Calculated properties

Zn2SiO4 (I-42m), (101) surface, 4.0 Å film by DFT (LDA) -> ionisation energy 7.2 eV
Au8CuGe2 (C2/m) by DFT-HSE06 -> calculated E_gap 0.0 eV